Calculated properties

crystal	space group	case	functional	remark	specific surface energy [J m-2]	observed
(010)-oriented GaAl2AsSb2 surface	Imm2	12.7 Å thick film	PET-MAD-S 1.6 (machine-learned potential)	-	0.67	-
(11-20)-oriented rhombohedral perovskite BiAlO3 surface	-	10.7 Å thick film	r²SCAN	doubtful: it includes the strain energy of another functional's geometry	1.41	-
Nb	Im-3m	(110) surface, 9.4 Å film	EAM (force field)	-	2.04	Nb (Im-3m): mean surface energy = 2.21 J/m² (at melting point, in vacuum, zero creep)
(110)-oriented AuIn4 surface	Ccce	8.5 Å thick film	GGA-PBEsol	-	0.62	-
(110)-oriented Nb3MoCo2 surface	Fmm2	4.2 Å thick film	GGA-PBEsol	-	2.87	-
gallium dichloride (GaCl2)	Pnna	(001) face, 4.7 Å thick film	WC	doubtful: it includes the strain energy of another functional's geometry	0.09	-
copper gallium sulfide (CuGaS2)	P3m1	(11-20) face, 7.5 Å thick film	DFT-LDA	doubtful: it includes the strain energy of another functional's geometry	0.49	-
nickel monophosphide (NiP)	Pbca	(010) face, 6.9 Å thick film	WC	doubtful: it includes the strain energy of another functional's geometry	1.19	-
(001)-oriented Ti4NbN5 surface	Immm	15.2 Å thick film	GGA-PBE	-	2.52	-
(110)-oriented HfTiGe2Si2 surface	F222	4.3 Å thick film	PET-OMat-S (machine-learned potential)	-	1.15	-
(110)-oriented gamma-CuTi-type ZrAg surface	-	9.7 Å thick film	PET-MAD-S 1.6 (machine-learned potential)	-	1.67	-
(100)-oriented VWN2 surface	Imm2	8.4 Å thick film	PET-OMAD-S (machine-learned potential)	-	2.87	-
SnGe2SeTe2	P3m1	(11-20) surface, 6.3 Å film	GGA-PBE	doubtful: it includes the strain energy of another functional's geometry	0.28	-
(110)-oriented TaNbC2 surface	P4/mmm	4.4 Å thick film	GGA-PBEsol	-	1.91	-
Li2Ag2Cl3Br	R3m	(11-20) surface, 3.8 Å film	GGA-PBEsol	-	0.12	-
(11-20)-oriented In2AlSb3 surface	P3m1	9.1 Å thick film	r²SCAN	-	0.47	-
(11-20)-oriented Ti2CN surface	R-3m	9.1 Å thick film	PET-OMAD-S (machine-learned potential)	-	3.52	-
(110)-oriented CoNi2Si6 surface	Immm	6.2 Å thick film	MACE-MPA-0 (machine-learned potential)	-	1.24	-
(0001)-oriented Au2Ag surface	P-3m1	14.1 Å thick film	SevenNet-0 (machine-learned potential)	-	0.53	-
(311)-oriented fcc indium surface	-	9.7 Å thick film	DFT-LDA	-	0.50	In (phase not stated): mean surface energy = 0.674 J/m² (high temperature, printed temperature unit doubtful)
(100)-oriented FeB-type titanium monosilicide surface	-	13.1 Å thick film	GGA-PBEsol	doubtful: it includes the strain energy of another functional's geometry	2.55	-
tantalum pentoxide (Ta2O5)	Cmmm	(010) face, 13.0 Å thick film	CHGNet 0.3.0 (machine-learned potential)	-	0.49	-
LuN	Fm-3m	(001) surface, 11.7 Å film	MACE-MPA-0 (machine-learned potential)	-	1.13	-
(100)-oriented FeSbAs surface	Pmn2_1	4.5 Å thick film	GGA-PBE	doubtful	1.02	-